{"compound": "gillespite-type CrO10Si4Sr", "method": "r²SCAN+U", "1D u_rms(Sr) at 0 K [Å]": 0.042, "1D u_rms(Cr) at 0 K [Å]": 0.043, "1D u_rms(Si) at 0 K [Å]": 0.042, "1D u_rms(O) at 0 K [Å]": 0.064}
{"compound": "HoSe2Tl", "space_group": "R-3m", "method": "r²SCAN+rVV10", "1D u_rms(Tl) at 0 K [Å]": 0.045, "1D u_rms(Ho) at 0 K [Å]": 0.035, "1D u_rms(Se) at 0 K [Å]": 0.043}
{"compound": "GeO16Sn7", "space_group": "Immm", "method": "r2SCAN", "1D u_rms(Sn) at 0 K [Å]": 0.029, "1D u_rms(Ge) at 0 K [Å]": 0.034, "1D u_rms(O) at 0 K [Å]": 0.053}
{"compound": "Cr4InNiSe8", "space_group": "F-43m", "method": "r2SCAN", "1D u_rms(Ni) at 0 K [Å]": 0.048, "1D u_rms(In) at 0 K [Å]": 0.038, "1D u_rms(Cr) at 0 K [Å]": 0.043, "1D u_rms(Se) at 0 K [Å]": 0.040}
{"compound": "Na3Fe2S4", "space_group": "Pnma", "method": "r2SCAN", "1D u_rms(Na) at 0 K [Å]": 0.077, "1D u_rms(Fe) at 0 K [Å]": 0.047, "1D u_rms(S) at 0 K [Å]": 0.058}
{"compound": "GeO8P2Pb", "space_group": "C2/c", "method": "r2SCAN", "1D u_rms(Pb) at 0 K [Å]": 0.038, "1D u_rms(Ge) at 0 K [Å]": 0.034, "1D u_rms(P) at 0 K [Å]": 0.039, "1D u_rms(O) at 0 K [Å]": 0.057}
{"compound": "FrRb2Au3Sb2", "space_group": "R-3m", "method": "r²SCAN+rVV10", "1D u_rms(Fr) at 0 K [Å]": 0.046, "1D u_rms(Rb) at 0 K [Å]": 0.055, "1D u_rms(Au) at 0 K [Å]": 0.048, "1D u_rms(Sb) at 0 K [Å]": 0.043}
{"compound": "CuRu2O6", "space_group": "P42/mnm", "method": "r2SCAN", "1D u_rms(Cu) at 0 K [Å]": 0.038, "1D u_rms(Ru) at 0 K [Å]": 0.030, "1D u_rms(O) at 0 K [Å]": 0.055}
{"compound": "La2Ti4O11", "space_group": "C2/c", "method": "r2SCAN", "1D u_rms(La) at 0 K [Å]": 0.034, "1D u_rms(Ti) at 0 K [Å]": 0.040, "1D u_rms(O) at 0 K [Å]": 0.057}
{"compound": "CRu3Zr", "space_group": "Pm-3m", "method": "r2SCAN", "1D u_rms(Zr) at 0 K [Å]": 0.034, "1D u_rms(Ru) at 0 K [Å]": 0.032, "1D u_rms(C) at 0 K [Å]": 0.051}
{"compound": "Lu2MgSe4", "space_group": "Fd-3m", "method": "r²SCAN+rVV10", "1D u_rms(Lu) at 0 K [Å]": 0.036, "1D u_rms(Mg) at 0 K [Å]": 0.059, "1D u_rms(Se) at 0 K [Å]": 0.043}
{"compound": "Bi2MgO6", "space_group": "P42/mnm", "method": "r2SCAN", "1D u_rms(Bi) at 0 K [Å]": 0.027, "1D u_rms(Mg) at 0 K [Å]": 0.050, "1D u_rms(O) at 0 K [Å]": 0.058}
{"compound": "Ba2HoO6Ru", "space_group": "Fm-3m", "method": "r2SCAN", "1D u_rms(Ba) at 0 K [Å]": 0.037, "1D u_rms(Ho) at 0 K [Å]": 0.028, "1D u_rms(Ru) at 0 K [Å]": 0.029, "1D u_rms(O) at 0 K [Å]": 0.061}
{"compound": "AuCuF4", "space_group": "P-1", "method": "r2SCAN", "1D u_rms(Cu) at 0 K [Å]": 0.047, "1D u_rms(Au) at 0 K [Å]": 0.036, "1D u_rms(F) at 0 K [Å]": 0.069}
{"compound": "open-framework Si (Si24)", "space_group": "Cmcm", "method": "r2SCAN", "1D u_rms(Si) at 0 K [Å]": 0.049}
{"compound": "NbP", "space_group": "P-6m2", "method": "r2SCAN", "1D u_rms(Nb) at 0 K [Å]": 0.031, "1D u_rms(P) at 0 K [Å]": 0.043}
{"compound": "NaRb3S6Th2", "space_group": "C2/m", "method": "r²SCAN+rVV10", "1D u_rms(Rb) at 0 K [Å]": 0.052, "1D u_rms(Na) at 0 K [Å]": 0.076, "1D u_rms(Th) at 0 K [Å]": 0.031, "1D u_rms(S) at 0 K [Å]": 0.055}
{"compound": "potassium lanthanum tetraphosphate", "space_group": "P2_1", "method": "r2SCAN", "1D u_rms(K) at 0 K [Å]": 0.067, "1D u_rms(La) at 0 K [Å]": 0.034, "1D u_rms(P) at 0 K [Å]": 0.043, "1D u_rms(O) at 0 K [Å]": 0.063}
{"compound": "Ga2Te5", "space_group": "I4/m", "method": "r²SCAN+rVV10", "1D u_rms(Ga) at 0 K [Å]": 0.046, "1D u_rms(Te) at 0 K [Å]": 0.041}
{"compound": "La2W2O9", "space_group": "P-1", "method": "r2SCAN", "1D u_rms(La) at 0 K [Å]": 0.035, "1D u_rms(W) at 0 K [Å]": 0.028, "1D u_rms(O) at 0 K [Å]": 0.059}
{"compound": "IrSbTe", "space_group": "P213", "method": "r2SCAN", "1D u_rms(Ir) at 0 K [Å]": 0.027, "1D u_rms(Sb) at 0 K [Å]": 0.031, "1D u_rms(Te) at 0 K [Å]": 0.031}
{"compound": "monazite-type yttrium phosphate", "method": "r2SCAN", "1D u_rms(Y) at 0 K [Å]": 0.036, "1D u_rms(P) at 0 K [Å]": 0.038, "1D u_rms(O) at 0 K [Å]": 0.056}
{"compound": "Sr3B2S6", "space_group": "C2/c", "method": "r2SCAN", "1D u_rms(Sr) at 0 K [Å]": 0.046, "1D u_rms(B) at 0 K [Å]": 0.062, "1D u_rms(S) at 0 K [Å]": 0.056}
{"compound": "Lu2MnSe4", "space_group": "Fd-3m", "method": "r²SCAN+rVV10", "1D u_rms(Lu) at 0 K [Å]": 0.036, "1D u_rms(Mn) at 0 K [Å]": 0.049, "1D u_rms(Se) at 0 K [Å]": 0.043}
{"compound": "Pm2O3", "space_group": "P-3m1", "method": "r2SCAN", "1D u_rms(Pm) at 0 K [Å]": 0.032, "1D u_rms(O) at 0 K [Å]": 0.058}
{"compound": "AgGaO8Se2", "space_group": "C2/m", "method": "r2SCAN", "1D u_rms(Ag) at 0 K [Å]": 0.052, "1D u_rms(Ga) at 0 K [Å]": 0.040, "1D u_rms(Se) at 0 K [Å]": 0.036, "1D u_rms(O) at 0 K [Å]": 0.064}
{"compound": "Cs2Mn3S4", "space_group": "Ibam", "method": "r²SCAN+rVV10", "1D u_rms(Cs) at 0 K [Å]": 0.047, "1D u_rms(Mn) at 0 K [Å]": 0.049, "1D u_rms(S) at 0 K [Å]": 0.055}
{"compound": "farringtonite-type Co2MgO8P2", "method": "r²SCAN+U", "1D u_rms(Mg) at 0 K [Å]": 0.053, "1D u_rms(Co) at 0 K [Å]": 0.042, "1D u_rms(P) at 0 K [Å]": 0.040, "1D u_rms(O) at 0 K [Å]": 0.058}
{"compound": "MgSe3Zr", "space_group": "P2_1/m", "method": "r²SCAN+rVV10", "1D u_rms(Mg) at 0 K [Å]": 0.062, "1D u_rms(Zr) at 0 K [Å]": 0.041, "1D u_rms(Se) at 0 K [Å]": 0.043}
{"compound": "V2O3", "space_group": "C2/c", "method": "r²SCAN+U", "1D u_rms(V) at 0 K [Å]": 0.037, "1D u_rms(O) at 0 K [Å]": 0.052}
{"compound": "Cu6S8SiW", "space_group": "P6_3mc", "method": "r2SCAN", "1D u_rms(Cu) at 0 K [Å]": 0.050, "1D u_rms(W) at 0 K [Å]": 0.030, "1D u_rms(Si) at 0 K [Å]": 0.047, "1D u_rms(S) at 0 K [Å]": 0.049}
{"compound": "FeTe", "space_group": "Cmme", "method": "r²SCAN+rVV10", "1D u_rms(Fe) at 0 K [Å]": 0.047, "1D u_rms(Te) at 0 K [Å]": 0.040}